DFT results

When Sb_Bi (9-fold site) in Ba7Bi3O2 (I4/mmm) (substitution level 1/6) is calculated with r²SCAN+SOC, the density of states within about 0.4 eV of the Fermi level is 0.458 states/eV per atom.
When Mg2Pt5Au (Pbam) is calculated with r²SCAN-L, the density of states within about 0.4 eV of the Fermi level is 0.747 states/eV per atom.
We ran optB88-vdW on Pt_Au in LaAuZn2Ge (I4mm) (substitution level 1/5) and found that its density of states within about 0.4 eV of the Fermi level is 0.398 states/eV per atom.
We ran r²SCAN on Pt_Ni (site 1 of 2) in Ni3Al2 (Fdd2) (substitution level 1/18) and found that its density of states within about 0.4 eV of the Fermi level is 0.607 states/eV per atom.
We ran HSE on neutral v_Hf in HfNb2V3N6 (P3m1) (supercell of 48 atoms) and found that its density of states within about 0.4 eV of the Fermi level is 0.231 states/eV per atom.
When Cd substituting for In in PdNi4In (F-43m) (1 in 4) is calculated with MS-B86bl, the density of states within about 0.4 eV of the Fermi level is 1.101 states/eV per atom.
We ran vdW-DF2 on Fe_Pd (site 2 of 2) in Pd2Al (Pnma) (substitution level 1/16) and found that its density of states within about 0.4 eV of the Fermi level is 0.415 states/eV per atom, its spin polarisation near the Fermi level is -19.95 %, its net spin moment of the cell is 2.952 μB and its largest spin moment on one atom is 2.780 μB.
When ScHf2Zr3N6 (C2/m) is calculated with r²SCAN, the density of states within about 0.4 eV of the Fermi level is 0.273 states/eV per atom.
We ran HSE on a neutral Te vacancy (site 1 of 6) in Ge3BiGaTe6 (Cm) (33-atom cell) and found that its density of states within about 0.4 eV of the Fermi level is 0.274 states/eV per atom.
We ran HSEsol on Cu_Zn in RuZn6 (Fm-3m) (substitution level 1/24) and found that its density of states within about 0.4 eV of the Fermi level is 0.280 states/eV per atom.
When Ge_Al in NbWAlC (P-3m1) (substitution level 1/8) is calculated with HSE, the density of states within about 0.4 eV of the Fermi level is 0.344 states/eV per atom.
We ran GGA-PBEsol on Sc_Mn in D019 Mn3Ge (substitution level 1/18) and found that its density of states within about 0.4 eV of the Fermi level is 1.107 states/eV per atom, its spin polarisation near the Fermi level is 20.19 %, its net spin moment of the cell is 25.94 μB and its largest spin moment on one atom is 1.785 μB.